{"formula": "Gd2PtAl6Si4 (0001) surface", "sg": "R-3m", "xc": "r2SCAN", "surface energy γ [J/m^2]": 0.95}
{"formula": "La3HgO", "sg": "Imma", "case": "(010) surface", "xc": "r2SCAN", "surface energy γ [J/m^2]": 0.88}
{"formula": "Cu2CdO4", "sg": "I41/a", "case": "(211) surface", "xc": "r²SCAN+U+rVV10", "surface energy γ [J/m^2]": 1.55}
{"formula": "Hg2SnGeAs4", "sg": "I-4", "case": "(001) surface", "xc": "r²SCAN+rVV10", "surface energy γ [J/m^2]": 0.67}